Within PBEsol, MgSnO2 (space group Pmc21) is found to have an E_f of -2.0 eV per atom.

MgHgF3 (space group Pm-3m) was studied in WC, where its E_f equals -2.5 eV per atom.

PdO2 (space group I41/amd) was studied in PBEsol, where its E_f equals -0.2 eV per atom.

Ba2PbHfO6 (space group P4/mmm) was studied in r2SCAN+rVV10 (remark: doubtful: it includes the strain energy of another functional's geometry), where its E_f equals -2.9 eV per atom.

BeZn2Se3 (space group Immm) was studied in LDA, where its E_f equals -0.3 eV per atom.

Within MACE-MPA-0 (machine-learned potential), Pb2ZrTiO6 (space group Fm-3m) is found to have an E_f of -2.5 eV per atom.

SmNiFeSn2 (space group I-4m2) was studied in MACE-MPA-0 (machine-learned potential), where its E_f equals -0.3 eV per atom.

La2VAlO6 (space group P4/mmm) was studied in PBEsol, where its E_f equals -3.2 eV per atom.

Nb4CoP (space group P4/mcc) was studied in MS2 (remark: doubtful: it includes the strain energy of another functional's geometry), where its E_f equals -0.5 eV per atom.

HfTa3C2N2 (space group P3m1) was studied in SevenNet-l3i5 (machine-learned potential), where its E_f equals -0.6 eV per atom.

Within LDA, HfZr2O6 (space group Immm) (remark: doubtful: it includes the strain energy of another functional's geometry) is found to have an E_f of -4.0 eV per atom.

InAl5PAs5 (space group Cm) was studied in LDA (remark: doubtful: it includes the strain energy of another functional's geometry), where its E_f equals -0.4 eV per atom.

SnGe2 (space group P-6m2) was studied in RPBE (remark: doubtful: it includes the strain energy of another functional's geometry), where its E_f equals 0.1 eV per atom.

Within PBE, Al6PAs3Sb2 (space group P3m1) is found to have an E_f of -0.3 eV per atom.

Zn2Sn2C3 (space group R3m) was studied in revTPSS (remark: doubtful: it includes the strain energy of another functional's geometry), where its E_f equals 0.8 eV per atom.

Within PBE, WFe2B3 (space group C2/m) is found to have an E_f of -0.3 eV per atom.

Within LDA, CdSnO2 (space group P4mm) (remark: doubtful: it includes the strain energy of another functional's geometry) is found to have an E_f of -1.0 eV per atom.

SrPbF4 (space group R-3m) was studied in r2SCAN, where its E_f equals -3.5 eV per atom.

Sn2Si4C3Ge3 (space group P3m1) was studied in LDA (remark: doubtful: it includes the strain energy of another functional's geometry), where its E_f equals 0.2 eV per atom.

AgAu2Sn (space group Pmm2) was studied in LDA (remark: doubtful: it includes the strain energy of another functional's geometry), where its E_f equals -0.1 eV per atom.

WNbGe2Si2 (space group Amm2) was studied in LDA, where its E_f equals -0.3 eV per atom.

Within r2SCAN, AgScO2 (space group I41/amd) (remark: doubtful: it includes the strain energy of another functional's geometry) is found to have an E_f of -2.3 eV per atom.

Within PBEsol, InGaSe2 (space group Pmn21) is found to have an E_f of -0.5 eV per atom.

RuCoIrTiSi8 (space group Pmm2) was studied in r2SCAN (remark: doubtful: it includes the strain energy of another functional's geometry), where its E_f equals -0.4 eV per atom.

In5PSb4 (space group R3m) was studied in PET-OMat-S (machine-learned potential), where its E_f equals -0.1 eV per atom.

Within PW91, In3AsSb2 (space group P3m1) (remark: doubtful: it includes the strain energy of another functional's geometry) is found to have an E_f of -0.2 eV per atom.

Within LAK, Sr2SnTiO6 (space group Pmm2) is found to have an E_f of -3.0 eV per atom.

Within SevenNet-l3i5 (machine-learned potential), FeCo6 (space group Cmcm) is found to have an E_f of 0.1 eV per atom.

Hf3GeO8 (space group Amm2) was studied in MACE-MPA-0 (machine-learned potential), where its E_f equals -3.1 eV per atom.

Sn3MoSe8 (space group P-6m2) was studied in rVV10, where its E_f equals -0.1 eV per atom.

Within rev-vdW-DF2, GeBiSbSe4 (space group R3m) is found to have an E_f of -0.3 eV per atom.

In6AlP2As5 (space group Cm) was studied in TPSS (remark: doubtful: it includes the strain energy of another functional's geometry), where its E_f equals -0.2 eV per atom.